Relaxed structures from a DFT study of CH3CH(CH3)OH adsorbed on Ir(111) precovered with 3.1 acac per nm²

They can include metastable forms and reference structures, such as a clean host or a free molecule. Learned potentials proposed many of the starting structures, and made any amorphous part.

A slab (C28H43Ir150O11), relaxed in rev-vdW-DF2 with the first 100 atoms held:
232
Lattice="13.643 0 0 -6.8215 11.8152 0 0 0 32.5" pbc="T T F"
Ir 1.364 0.788 6
Ir 4.093 0.788 6
Ir 6.821 0.788 6
Ir 9.55 0.788 6
Ir 12.279 0.788 6
Ir 0 3.151 6
Ir 2.729 3.151 6
Ir 5.457 3.151 6
Ir 8.186 3.151 6
Ir 10.914 3.151 6
Ir -1.364 5.514 6
Ir 1.364 5.514 6
Ir 4.093 5.514 6
Ir 6.822 5.514 6
Ir 9.55 5.514 6
Ir -2.729 7.877 6
Ir 0 7.877 6
Ir 2.729 7.877 6
Ir 5.457 7.877 6
Ir 8.186 7.877 6
Ir -4.093 10.24 6
Ir -1.364 10.24 6
Ir 1.364 10.24 6
Ir 4.093 10.24 6
Ir 6.822 10.24 6
Ir 0 0 8.228
Ir 2.729 0 8.228
Ir 5.457 0 8.228
Ir 8.186 0 8.228
Ir 10.914 0 8.228
Ir -1.364 2.363 8.228
Ir 1.364 2.363 8.228
Ir 4.093 2.363 8.228
Ir 6.822 2.363 8.228
Ir 9.55 2.363 8.228
Ir -2.729 4.726 8.228
Ir 0 4.726 8.228
Ir 2.729 4.726 8.228
Ir 5.457 4.726 8.228
Ir 8.186 4.726 8.228
Ir -4.093 7.089 8.228
Ir -1.364 7.089 8.228
Ir 1.364 7.089 8.228
Ir 4.093 7.089 8.228
Ir 6.821 7.089 8.228
Ir -5.457 9.452 8.228
Ir -2.729 9.452 8.228
Ir 0 9.452 8.228
Ir 2.729 9.452 8.228
Ir 5.457 9.452 8.228
Ir 0 1.575 10.456
Ir 2.729 1.575 10.456
Ir 5.457 1.575 10.456
Ir 8.186 1.575 10.456
Ir 10.914 1.575 10.456
Ir -1.364 3.938 10.456
Ir 1.364 3.938 10.456
Ir 4.093 3.938 10.456
Ir 6.822 3.938 10.456
Ir 9.55 3.938 10.456
Ir -2.729 6.301 10.456
Ir 0 6.301 10.456
Ir 2.729 6.301 10.456
Ir 5.457 6.301 10.456
Ir 8.186 6.301 10.456
Ir -4.093 8.665 10.456
Ir -1.364 8.665 10.456
Ir 1.364 8.665 10.456
Ir 4.093 8.665 10.456
Ir 6.821 8.665 10.456
Ir -5.457 11.027 10.456
Ir -2.729 11.027 10.456
Ir 0 11.027 10.456
Ir 2.729 11.027 10.456
Ir 5.457 11.027 10.456
Ir 1.364 0.788 12.684
Ir 4.093 0.788 12.684
Ir 6.821 0.788 12.684
Ir 9.55 0.788 12.684
Ir 12.279 0.788 12.684
Ir 0 3.151 12.684
Ir 2.729 3.151 12.684
Ir 5.457 3.151 12.684
Ir 8.186 3.151 12.684
Ir 10.914 3.151 12.684
Ir -1.364 5.514 12.684
Ir 1.364 5.514 12.684
Ir 4.093 5.514 12.684
Ir 6.822 5.514 12.684
Ir 9.55 5.514 12.684
Ir -2.729 7.877 12.684
Ir 0 7.877 12.684
Ir 2.729 7.877 12.684
Ir 5.457 7.877 12.684
Ir 8.186 7.877 12.684
Ir -4.093 10.24 12.684
Ir -1.364 10.24 12.684
Ir 1.364 10.24 12.684
Ir 4.093 10.24 12.684
Ir 6.822 10.24 12.684
Ir 5.462 0.019 14.896
Ir 8.195 0.01 14.903
Ir 10.902 0.007 14.925
Ir 1.344 2.354 14.881
Ir 4.097 2.372 14.905
Ir 6.818 2.375 14.929
Ir 9.55 2.357 14.906
Ir 12.273 2.354 14.904
Ir -2.72 4.743 14.913
Ir 0.008 4.737 14.892
Ir 2.73 4.726 14.908
Ir 5.454 4.724 14.906
Ir 8.178 4.726 14.893
Ir -4.083 7.104 14.91
Ir -1.362 7.088 14.928
Ir 1.361 7.088 14.895
Ir 4.069 7.089 14.925
Ir 6.819 7.125 14.914
Ir -2.732 9.441 14.909
Ir -0.015 9.443 14.902
Ir 5.429 9.441 14.94
Ir 2.721 9.466 14.922
Ir 8.175 9.463 14.948
Ir -4.113 11.807 14.887
Ir 6.808 11.81 14.899
Ir 2.726 1.574 17.032
Ir 8.176 6.284 17.049
Ir -0.02 11.014 17.042
Ir -2.707 11.057 17.039
Ir 5.463 1.546 17.128
Ir 8.194 1.581 17.14
Ir 10.937 1.606 17.098
Ir -1.328 3.927 17.071
Ir 1.347 3.881 17.052
Ir 6.859 3.957 17.117
Ir 9.558 3.974 17.053
Ir 2.75 6.216 17.083
Ir -2.693 6.263 17.14
Ir 5.48 6.32 17.051
Ir 4.052 8.631 17.137
Ir -4.09 8.653 17.146
Ir -1.351 8.659 17.108
Ir 1.344 8.678 17.1
Ir 6.807 8.66 17.149
Ir 2.724 11.039 17.115
Ir 5.448 11.026 17.088
Ir -5.391 11.055 17.099
Ir 0.009 1.534 17.231
Ir 4.102 3.912 17.154
Ir 0.056 6.293 17.198
C 0.123 0.471 19.148
O 2.265 6.018 19.05
C 1.038 6.665 19.123
C 1.329 8.193 19.131
C 5.774 11.256 19.134
O -5.512 11.566 19.085
O 10.777 1.823 19.231
O 5.243 1.586 19.281
C 8.384 1.554 19.297
C 4.227 3.762 19.302
O 6.606 4.2 19.292
O -3.033 6.308 19.305
C -3.96 8.531 19.328
O 3.73 8.598 19.259
O -1.568 8.792 19.295
O 6.637 8.98 19.267
O 2.433 11.117 19.279
C 5.419 4.612 19.531
C -2.726 9.284 19.541
C 9.649 2.231 19.642
H 0.517 8.726 19.642
H 4.889 11.679 19.632
C 8.411 0.14 19.714
H 7.533 2.081 19.737
H 3.334 4.226 19.74
C -3.921 7.118 19.706
H -4.824 9.055 19.742
C 4.466 2.412 19.825
C 2.619 8.464 19.825
C 6.181 10.006 19.826
H -2.021 11.265 19.934
H 5.945 6.656 20.008
H 0.931 2.217 20.124
H 0.122 4.998 20.115
H 8.128 5.809 20.244
C 0.186 6.09 20.237
H 4.206 6.244 20.218
H -0.833 6.496 20.195
H -3.789 11.04 20.201
C 0.129 1.481 20.284
H -0.829 2.013 20.329
C 5.234 5.879 20.319
C -2.798 10.578 20.29
H 10.344 4.109 20.396
H 0.259 10.535 20.647
C 9.655 3.303 20.69
C 8.723 6.612 20.708
C 0.695 11.523 20.842
H 2.872 1.527 20.905
H 8.65 3.703 20.859
H 6.717 0.435 21.017
C 3.831 2.025 21.129
H 8.053 7.407 21.056
H 0.631 6.312 21.226
H 0.305 0.969 21.251
H -0.983 8.323 21.344
C 2.624 8.471 21.328
C 6.142 9.975 21.329
H 5.424 5.636 21.385
H -2.584 10.353 21.353
H 10.029 2.86 21.633
H 9.26 6.173 21.564
H 4.46 1.304 21.67
H 2.745 7.426 21.664
H 1.673 8.832 21.741
H 6.074 8.943 21.7
H 3.468 9.055 21.715
H 7.084 10.42 21.698
H 5.316 10.584 21.72
H 3.619 2.902 21.754
H 1.305 11.441 21.76
H -1.935 6.069 22.209
O -0.909 8.614 22.275
H -2.965 8.335 22.46
C -2.03 8.096 23.009
C -1.937 6.583 23.181
H -1.008 6.321 23.711
H -2.79 6.206 23.767
H -2.12 9.915 24.183
C -2.045 8.829 24.34
H -1.113 8.625 24.89
H -2.894 8.503 24.957

A slab (C28H43Ir150O11), relaxed in rev-vdW-DF2 with the first 100 atoms held:
232
Lattice="13.643 0 0 -6.8215 11.8152 0 0 0 32.5" pbc="T T F"
Ir 1.364 0.788 6
Ir 4.093 0.788 6
Ir 6.821 0.788 6
Ir 9.55 0.788 6
Ir 12.279 0.788 6
Ir 0 3.151 6
Ir 2.729 3.151 6
Ir 5.457 3.151 6
Ir 8.186 3.151 6
Ir 10.914 3.151 6
Ir -1.364 5.514 6
Ir 1.364 5.514 6
Ir 4.093 5.514 6
Ir 6.822 5.514 6
Ir 9.55 5.514 6
Ir -2.729 7.877 6
Ir 0 7.877 6
Ir 2.729 7.877 6
Ir 5.457 7.877 6
Ir 8.186 7.877 6
Ir -4.093 10.24 6
Ir -1.364 10.24 6
Ir 1.364 10.24 6
Ir 4.093 10.24 6
Ir 6.822 10.24 6
Ir 0 0 8.228
Ir 2.729 0 8.228
Ir 5.457 0 8.228
Ir 8.186 0 8.228
Ir 10.914 0 8.228
Ir -1.364 2.363 8.228
Ir 1.364 2.363 8.228
Ir 4.093 2.363 8.228
Ir 6.822 2.363 8.228
Ir 9.55 2.363 8.228
Ir -2.729 4.726 8.228
Ir 0 4.726 8.228
Ir 2.729 4.726 8.228
Ir 5.457 4.726 8.228
Ir 8.186 4.726 8.228
Ir -4.093 7.089 8.228
Ir -1.364 7.089 8.228
Ir 1.364 7.089 8.228
Ir 4.093 7.089 8.228
Ir 6.821 7.089 8.228
Ir -5.457 9.452 8.228
Ir -2.729 9.452 8.228
Ir 0 9.452 8.228
Ir 2.729 9.452 8.228
Ir 5.457 9.452 8.228
Ir 0 1.575 10.456
Ir 2.729 1.575 10.456
Ir 5.457 1.575 10.456
Ir 8.186 1.575 10.456
Ir 10.914 1.575 10.456
Ir -1.364 3.938 10.456
Ir 1.364 3.938 10.456
Ir 4.093 3.938 10.456
Ir 6.822 3.938 10.456
Ir 9.55 3.938 10.456
Ir -2.729 6.301 10.456
Ir 0 6.301 10.456
Ir 2.729 6.301 10.456
Ir 5.457 6.301 10.456
Ir 8.186 6.301 10.456
Ir -4.093 8.665 10.456
Ir -1.364 8.665 10.456
Ir 1.364 8.665 10.456
Ir 4.093 8.665 10.456
Ir 6.821 8.665 10.456
Ir -5.457 11.027 10.456
Ir -2.729 11.027 10.456
Ir 0 11.027 10.456
Ir 2.729 11.027 10.456
Ir 5.457 11.027 10.456
Ir 1.364 0.788 12.684
Ir 4.093 0.788 12.684
Ir 6.821 0.788 12.684
Ir 9.55 0.788 12.684
Ir 12.279 0.788 12.684
Ir 0 3.151 12.684
Ir 2.729 3.151 12.684
Ir 5.457 3.151 12.684
Ir 8.186 3.151 12.684
Ir 10.914 3.151 12.684
Ir -1.364 5.514 12.684
Ir 1.364 5.514 12.684
Ir 4.093 5.514 12.684
Ir 6.822 5.514 12.684
Ir 9.55 5.514 12.684
Ir -2.729 7.877 12.684
Ir 0 7.877 12.684
Ir 2.729 7.877 12.684
Ir 5.457 7.877 12.684
Ir 8.186 7.877 12.684
Ir -4.093 10.24 12.684
Ir -1.364 10.24 12.684
Ir 1.364 10.24 12.684
Ir 4.093 10.24 12.684
Ir 6.822 10.24 12.684
Ir 5.459 0.019 14.896
Ir 8.196 0.012 14.902
Ir 10.904 0.007 14.928
Ir 1.343 2.354 14.883
Ir 4.095 2.372 14.904
Ir 6.816 2.373 14.928
Ir 9.552 2.357 14.909
Ir 12.273 2.354 14.907
Ir -2.718 4.744 14.915
Ir 0.008 4.74 14.895
Ir 2.728 4.727 14.909
Ir 5.453 4.724 14.903
Ir 8.177 4.725 14.893
Ir -4.083 7.103 14.909
Ir -1.361 7.089 14.932
Ir 1.36 7.088 14.897
Ir 4.068 7.088 14.926
Ir 6.819 7.122 14.912
Ir -2.732 9.442 14.903
Ir -0.014 9.445 14.898
Ir 5.431 9.44 14.94
Ir 2.723 9.466 14.922
Ir 8.175 9.462 14.945
Ir -4.113 11.807 14.885
Ir 6.809 11.808 14.9
Ir 2.725 1.574 17.031
Ir 8.178 6.283 17.048
Ir -0.021 11.017 17.037
Ir -2.71 11.054 17.042
Ir 5.457 1.545 17.131
Ir 8.189 1.583 17.136
Ir 10.945 1.604 17.107
Ir -1.327 3.927 17.074
Ir 1.344 3.884 17.055
Ir 4.099 3.914 17.15
Ir 6.854 3.955 17.109
Ir 9.563 3.973 17.056
Ir 2.745 6.218 17.09
Ir -2.696 6.267 17.144
Ir 5.48 6.317 17.051
Ir -4.085 8.647 17.142
Ir 4.056 8.631 17.132
Ir -1.349 8.666 17.101
Ir 1.346 8.681 17.098
Ir 6.813 8.655 17.143
Ir 2.724 11.041 17.116
Ir 5.45 11.021 17.092
Ir -5.388 11.052 17.096
Ir 0.009 1.53 17.235
Ir 0.055 6.297 17.215
C 0.132 0.452 19.147
O 2.261 6.036 19.062
C 1.044 6.699 19.144
C 1.342 8.227 19.134
C 5.796 11.227 19.139
O -5.496 11.557 19.085
O 3.747 8.604 19.247
C 8.334 1.522 19.305
O 5.207 1.591 19.291
O 10.732 1.75 19.3
C 4.222 3.786 19.297
O 6.603 4.193 19.268
O -2.985 6.332 19.291
C -3.931 8.55 19.282
O -1.55 8.931 19.253
O 6.663 8.95 19.252
O 2.409 11.104 19.269
C 9.582 2.262 19.532
C 5.425 4.624 19.517
C -2.715 9.346 19.558
H 4.903 11.63 19.637
C 8.381 0.116 19.713
H 7.475 2.053 19.724
H 3.336 4.263 19.733
H 0.528 8.75 19.652
H -4.801 9.031 19.738
C 4.443 2.435 19.826
C -3.753 7.183 19.803
C 2.633 8.512 19.817
C 6.222 9.976 19.826
H 6.025 6.634 20.031
H 0.945 2.202 20.111
H 8.628 4.116 20.083
H 0 5.1 20.146
H 10.433 4.127 20.164
H 4.266 6.297 20.206
H -2.054 11.277 20.205
C 0.137 1.473 20.272
H -0.816 2.016 20.302
C 9.525 3.533 20.326
C 5.275 5.885 20.321
C 0.206 6.171 20.295
H -3.829 11.009 20.332
H -0.748 6.71 20.362
C -2.838 10.549 20.442
H 0.185 10.52 20.576
H 8.153 6.512 20.818
C 0.663 11.477 20.829
H 2.878 1.499 20.911
H 6.717 0.411 21.053
C 3.799 2.063 21.132
C 9.179 6.827 21.079
H 0.302 0.966 21.244
H 0.761 6.292 21.247
C 2.662 8.633 21.319
C 6.212 9.938 21.326
H 10.827 0.966 21.426
H 9.455 3.256 21.397
H 5.43 5.618 21.387
H -2.711 10.216 21.492
H 9.68 5.994 21.586
H 3.078 9.615 21.593
H 4.458 1.405 21.715
H 3.525 2.951 21.718
H 9.098 7.697 21.746
H 3.328 7.858 21.73
H 6.228 8.901 21.689
H 7.129 10.448 21.676
H 5.355 10.493 21.733
H 1.297 11.328 21.719
H 1.663 8.523 21.757
O 10.609 0.338 22.143
H 11.409 2.912 22.686
H -0.927 1.772 23.091
H 8.926 2.216 23.251
C 10.716 0.989 23.425
C 11.724 2.13 23.396
H 8.64 0.586 23.91
C 9.339 1.434 23.908
H 11.087 0.203 24.108
H 11.812 2.593 24.39
H 9.395 1.838 24.93

A slab (C28H43Ir150O11), relaxed in rev-vdW-DF2 with the first 100 atoms held:
232
Lattice="13.643 0 0 -6.8215 11.8152 0 0 0 32.5" pbc="T T F"
Ir 1.364 0.788 6
Ir 4.093 0.788 6
Ir 6.821 0.788 6
Ir 9.55 0.788 6
Ir 12.279 0.788 6
Ir 0 3.151 6
Ir 2.729 3.151 6
Ir 5.457 3.151 6
Ir 8.186 3.151 6
Ir 10.914 3.151 6
Ir -1.364 5.514 6
Ir 1.364 5.514 6
Ir 4.093 5.514 6
Ir 6.822 5.514 6
Ir 9.55 5.514 6
Ir -2.729 7.877 6
Ir 0 7.877 6
Ir 2.729 7.877 6
Ir 5.457 7.877 6
Ir 8.186 7.877 6
Ir -4.093 10.24 6
Ir -1.364 10.24 6
Ir 1.364 10.24 6
Ir 4.093 10.24 6
Ir 6.822 10.24 6
Ir 0 0 8.228
Ir 2.729 0 8.228
Ir 5.457 0 8.228
Ir 8.186 0 8.228
Ir 10.914 0 8.228
Ir -1.364 2.363 8.228
Ir 1.364 2.363 8.228
Ir 4.093 2.363 8.228
Ir 6.822 2.363 8.228
Ir 9.55 2.363 8.228
Ir -2.729 4.726 8.228
Ir 0 4.726 8.228
Ir 2.729 4.726 8.228
Ir 5.457 4.726 8.228
Ir 8.186 4.726 8.228
Ir -4.093 7.089 8.228
Ir -1.364 7.089 8.228
Ir 1.364 7.089 8.228
Ir 4.093 7.089 8.228
Ir 6.821 7.089 8.228
Ir -5.457 9.452 8.228
Ir -2.729 9.452 8.228
Ir 0 9.452 8.228
Ir 2.729 9.452 8.228
Ir 5.457 9.452 8.228
Ir 0 1.575 10.456
Ir 2.729 1.575 10.456
Ir 5.457 1.575 10.456
Ir 8.186 1.575 10.456
Ir 10.914 1.575 10.456
Ir -1.364 3.938 10.456
Ir 1.364 3.938 10.456
Ir 4.093 3.938 10.456
Ir 6.822 3.938 10.456
Ir 9.55 3.938 10.456
Ir -2.729 6.301 10.456
Ir 0 6.301 10.456
Ir 2.729 6.301 10.456
Ir 5.457 6.301 10.456
Ir 8.186 6.301 10.456
Ir -4.093 8.665 10.456
Ir -1.364 8.665 10.456
Ir 1.364 8.665 10.456
Ir 4.093 8.665 10.456
Ir 6.821 8.665 10.456
Ir -5.457 11.027 10.456
Ir -2.729 11.027 10.456
Ir 0 11.027 10.456
Ir 2.729 11.027 10.456
Ir 5.457 11.027 10.456
Ir 1.364 0.788 12.684
Ir 4.093 0.788 12.684
Ir 6.821 0.788 12.684
Ir 9.55 0.788 12.684
Ir 12.279 0.788 12.684
Ir 0 3.151 12.684
Ir 2.729 3.151 12.684
Ir 5.457 3.151 12.684
Ir 8.186 3.151 12.684
Ir 10.914 3.151 12.684
Ir -1.364 5.514 12.684
Ir 1.364 5.514 12.684
Ir 4.093 5.514 12.684
Ir 6.822 5.514 12.684
Ir 9.55 5.514 12.684
Ir -2.729 7.877 12.684
Ir 0 7.877 12.684
Ir 2.729 7.877 12.684
Ir 5.457 7.877 12.684
Ir 8.186 7.877 12.684
Ir -4.093 10.24 12.684
Ir -1.364 10.24 12.684
Ir 1.364 10.24 12.684
Ir 4.093 10.24 12.684
Ir 6.822 10.24 12.684
Ir 5.46 0.019 14.896
Ir 8.196 0.012 14.902
Ir 10.904 0.007 14.928
Ir 1.343 2.354 14.883
Ir 4.095 2.372 14.904
Ir 6.816 2.373 14.928
Ir 9.552 2.357 14.909
Ir 12.273 2.354 14.907
Ir -2.718 4.744 14.915
Ir 0.008 4.74 14.895
Ir 2.728 4.727 14.909
Ir 5.453 4.724 14.904
Ir 8.177 4.725 14.893
Ir -4.083 7.103 14.909
Ir -1.361 7.089 14.932
Ir 1.36 7.088 14.897
Ir 4.068 7.088 14.926
Ir 6.819 7.122 14.912
Ir -2.732 9.442 14.903
Ir -0.014 9.445 14.898
Ir 5.431 9.44 14.94
Ir 2.723 9.466 14.922
Ir 8.175 9.462 14.945
Ir -4.113 11.807 14.885
Ir 6.809 11.808 14.9
Ir 2.725 1.574 17.031
Ir 8.178 6.282 17.048
Ir -0.021 11.017 17.037
Ir -2.71 11.054 17.042
Ir 5.457 1.545 17.131
Ir 8.189 1.583 17.136
Ir 10.945 1.604 17.107
Ir -1.327 3.927 17.074
Ir 1.344 3.883 17.055
Ir 4.099 3.913 17.15
Ir 6.854 3.955 17.109
Ir 9.563 3.973 17.056
Ir 2.745 6.218 17.09
Ir -2.696 6.267 17.143
Ir 5.48 6.317 17.051
Ir -4.085 8.647 17.142
Ir 4.056 8.631 17.132
Ir -1.349 8.666 17.101
Ir 1.346 8.681 17.098
Ir 6.813 8.655 17.143
Ir 2.724 11.041 17.116
Ir 5.45 11.021 17.092
Ir -5.387 11.052 17.096
Ir 0.009 1.529 17.235
Ir 0.055 6.297 17.215
C 0.133 0.452 19.147
O 2.26 6.036 19.062
C 1.043 6.698 19.143
C 1.341 8.226 19.134
C 5.796 11.227 19.139
O -5.496 11.556 19.085
O 3.746 8.604 19.247
C 8.336 1.523 19.306
O 5.207 1.591 19.29
O 10.734 1.748 19.299
C 4.223 3.786 19.297
O 6.604 4.194 19.269
O -2.984 6.332 19.291
C -3.932 8.549 19.283
O -1.55 8.93 19.253
O 6.662 8.95 19.253
O 2.409 11.105 19.269
C 9.585 2.261 19.532
C 5.425 4.624 19.517
C -2.715 9.345 19.559
H 4.903 11.631 19.637
C 8.381 0.117 19.712
H 7.478 2.056 19.724
H 3.336 4.262 19.733
H 0.527 8.75 19.652
H -4.802 9.031 19.738
C 4.444 2.435 19.826
C -3.755 7.182 19.802
C 2.633 8.511 19.817
C 6.222 9.976 19.826
H 6.024 6.635 20.031
H 0.945 2.203 20.109
H 8.629 4.112 20.094
H 0 5.099 20.145
H 10.435 4.13 20.155
H 4.265 6.296 20.206
H -2.057 11.277 20.202
C 0.139 1.473 20.272
H -0.815 2.014 20.305
C 9.532 3.532 20.326
C 5.274 5.885 20.321
C 0.205 6.17 20.295
H -3.831 11.007 20.335
H -0.749 6.709 20.361
C -2.839 10.548 20.442
H 0.183 10.519 20.571
H 8.154 6.492 20.809
C 0.659 11.477 20.824
H 2.878 1.501 20.912
H 6.712 0.41 21.045
C 3.801 2.063 21.133
C 9.174 6.822 21.075
H 0.307 0.965 21.244
H 0.76 6.291 21.247
C 2.661 8.633 21.319
C 6.209 9.938 21.326
H 10.821 0.962 21.43
H 9.475 3.255 21.398
H 5.429 5.619 21.387
H -2.708 10.216 21.492
H 9.682 5.997 21.588
H 3.067 9.619 21.592
H 4.46 1.403 21.714
H 3.53 2.951 21.719
H 9.077 7.694 21.738
H 3.336 7.864 21.73
H 6.23 8.901 21.689
H 5.348 10.488 21.731
H 7.122 10.453 21.678
H 1.29 11.331 21.717
H 1.663 8.512 21.757
O 10.598 0.333 22.143
H 11.452 2.885 22.702
H -0.911 1.714 23.104
H 8.955 2.247 23.262
C 10.714 0.975 23.428
C 11.747 2.092 23.409
H 8.626 0.617 23.901
C 9.346 1.448 23.91
H 11.065 0.177 24.108
H 11.843 2.548 24.405
H 9.408 1.839 24.938

A slab (C28H43Ir150O11), relaxed in rev-vdW-DF2 with the first 100 atoms held:
232
Lattice="13.643 0 0 -6.8215 11.8152 0 0 0 32.5" pbc="T T F"
Ir 1.364 0.788 6
Ir 4.093 0.788 6
Ir 6.821 0.788 6
Ir 9.55 0.788 6
Ir 12.279 0.788 6
Ir 0 3.151 6
Ir 2.729 3.151 6
Ir 5.457 3.151 6
Ir 8.186 3.151 6
Ir 10.914 3.151 6
Ir -1.364 5.514 6
Ir 1.364 5.514 6
Ir 4.093 5.514 6
Ir 6.822 5.514 6
Ir 9.55 5.514 6
Ir -2.729 7.877 6
Ir 0 7.877 6
Ir 2.729 7.877 6
Ir 5.457 7.877 6
Ir 8.186 7.877 6
Ir -4.093 10.24 6
Ir -1.364 10.24 6
Ir 1.364 10.24 6
Ir 4.093 10.24 6
Ir 6.822 10.24 6
Ir 0 0 8.228
Ir 2.729 0 8.228
Ir 5.457 0 8.228
Ir 8.186 0 8.228
Ir 10.914 0 8.228
Ir -1.364 2.363 8.228
Ir 1.364 2.363 8.228
Ir 4.093 2.363 8.228
Ir 6.822 2.363 8.228
Ir 9.55 2.363 8.228
Ir -2.729 4.726 8.228
Ir 0 4.726 8.228
Ir 2.729 4.726 8.228
Ir 5.457 4.726 8.228
Ir 8.186 4.726 8.228
Ir -4.093 7.089 8.228
Ir -1.364 7.089 8.228
Ir 1.364 7.089 8.228
Ir 4.093 7.089 8.228
Ir 6.821 7.089 8.228
Ir -5.457 9.452 8.228
Ir -2.729 9.452 8.228
Ir 0 9.452 8.228
Ir 2.729 9.452 8.228
Ir 5.457 9.452 8.228
Ir 0 1.575 10.456
Ir 2.729 1.575 10.456
Ir 5.457 1.575 10.456
Ir 8.186 1.575 10.456
Ir 10.914 1.575 10.456
Ir -1.364 3.938 10.456
Ir 1.364 3.938 10.456
Ir 4.093 3.938 10.456
Ir 6.822 3.938 10.456
Ir 9.55 3.938 10.456
Ir -2.729 6.301 10.456
Ir 0 6.301 10.456
Ir 2.729 6.301 10.456
Ir 5.457 6.301 10.456
Ir 8.186 6.301 10.456
Ir -4.093 8.665 10.456
Ir -1.364 8.665 10.456
Ir 1.364 8.665 10.456
Ir 4.093 8.665 10.456
Ir 6.821 8.665 10.456
Ir -5.457 11.027 10.456
Ir -2.729 11.027 10.456
Ir 0 11.027 10.456
Ir 2.729 11.027 10.456
Ir 5.457 11.027 10.456
Ir 1.364 0.788 12.684
Ir 4.093 0.788 12.684
Ir 6.821 0.788 12.684
Ir 9.55 0.788 12.684
Ir 12.279 0.788 12.684
Ir 0 3.151 12.684
Ir 2.729 3.151 12.684
Ir 5.457 3.151 12.684
Ir 8.186 3.151 12.684
Ir 10.914 3.151 12.684
Ir -1.364 5.514 12.684
Ir 1.364 5.514 12.684
Ir 4.093 5.514 12.684
Ir 6.822 5.514 12.684
Ir 9.55 5.514 12.684
Ir -2.729 7.877 12.684
Ir 0 7.877 12.684
Ir 2.729 7.877 12.684
Ir 5.457 7.877 12.684
Ir 8.186 7.877 12.684
Ir -4.093 10.24 12.684
Ir -1.364 10.24 12.684
Ir 1.364 10.24 12.684
Ir 4.093 10.24 12.684
Ir 6.822 10.24 12.684
Ir 8.191 0.011 14.889
Ir 1.38 2.352 14.885
Ir 4.102 2.356 14.897
Ir 6.813 2.37 14.934
Ir 9.549 2.368 14.911
Ir 12.27 2.353 14.926
Ir -0.004 4.726 14.89
Ir 2.749 4.737 14.915
Ir 5.444 4.731 14.935
Ir 8.16 4.729 14.892
Ir 10.905 4.709 14.909
Ir -1.351 7.09 14.909
Ir 1.37 7.093 14.879
Ir 4.097 7.088 14.921
Ir 6.819 7.084 14.942
Ir 9.528 7.083 14.874
Ir -2.712 9.445 14.948
Ir 8.184 9.449 14.913
Ir 0.005 9.469 14.921
Ir 2.736 9.468 14.897
Ir 5.463 9.45 14.925
Ir -4.078 11.807 14.931
Ir -1.353 11.81 14.929
Ir 4.09 11.814 14.945
Ir 6.825 11.796 14.922
Ir 1.348 3.906 17.027
Ir 9.565 3.96 17.049
Ir -2.743 6.32 17.034
Ir 0.033 1.589 17.061
Ir 5.463 1.557 17.111
Ir 8.195 1.596 17.079
Ir 10.935 1.561 17.122
Ir -1.353 3.907 17.12
Ir 4.061 3.969 17.102
Ir 6.79 3.956 17.118
Ir -0.035 6.229 17.051
Ir 5.426 6.351 17.138
Ir -4.088 8.61 17.063
Ir -1.36 8.637 17.128
Ir 1.38 8.652 17.074
Ir 4.069 8.675 17.052
Ir -2.741 10.995 17.119
Ir 0.014 11.01 17.101
Ir 5.447 11.026 17.136
Ir -5.454 11.068 17.108
Ir 2.744 1.621 17.201
Ir 2.668 6.322 17.202
Ir 8.226 6.284 17.235
Ir 6.845 8.682 17.178
Ir 2.694 11.021 17.229
O 9.393 4.316 19.011
O 0.426 6.008 19.02
C 8.441 1.254 19.133
C 3.577 2.192 19.125
O 3.821 3.556 19.067
C 8.375 5.242 19.138
C 1.646 6.665 19.123
C 1.358 8.177 19.101
O 0.481 10.993 19.097
C 4.971 1.49 19.163
O 10.743 1.805 19.194
C 7.03 4.424 19.171
O -1.052 8.539 19.232
O -5.286 10.891 19.202
O -2.505 11.01 19.213
C 1.766 11.507 19.159
O 5.424 6.19 19.264
C 6.944 8.952 19.292
O 5.383 10.803 19.297
H -1.331 5.069 19.43
O -1.445 4.096 19.503
H 2.187 8.678 19.608
H 7.527 1.502 19.691
C 9.611 1.875 19.741
C -5.524 9.766 19.724
C 4.856 0.173 19.79
H 5.641 2.135 19.755
H 7.22 3.508 19.752
C 5.989 5.213 19.824
H 6.949 7.985 19.8
C 0.067 8.467 19.792
C 5.817 9.76 19.84
H -0.445 1.585 19.9
H 0.54 3.9 20.049
H 1.737 2.475 20.131
H 2.747 5.096 20.116
H 9.615 6.665 20.172
H 2.386 0.835 20.343
C 2.649 1.899 20.28
C 2.464 6.145 20.285
C 8.706 6.078 20.366
H 3.385 6.732 20.386
C 2.492 11.057 20.419
C -0.446 3.683 20.492
H 2.61 9.975 20.489
H 3.493 11.498 20.452
H -3.718 9.014 20.553
H 7.893 6.752 20.656
C -0.574 2.204 20.802
C -4.684 9.407 20.917
H 4.594 8.483 21.019
C 9.553 2.424 21.143
C 5.237 0.002 21.232
H 12.098 1.968 21.248
H 3.113 2.229 21.233
H 10.224 3.286 21.225
H 8.905 5.401 21.218
H 1.885 6.208 21.226
C 5.273 9.341 21.179
H 4.952 4.101 21.293
C 5.652 4.952 21.265
C 0.064 8.574 21.292
H 1.917 11.39 21.306
H 6.301 0.25 21.357
H 8.528 2.72 21.401
H 0.21 1.931 21.525
H -0.585 5.614 21.477
H -4.463 10.324 21.484
H 8.491 8.659 21.567
H 0.458 9.563 21.572
H -1.763 10.787 21.561
C -0.635 4.546 21.734
H 5.159 5.82 21.722
H 0.724 7.82 21.742
H -0.957 8.468 21.683
H 4.718 10.15 21.665
H 6.549 4.675 21.838
H 6.082 8.989 21.836
H 4.658 0.701 21.857
H 9.871 1.647 21.859
H -1.606 4.342 22.211
H 0.161 4.333 22.464
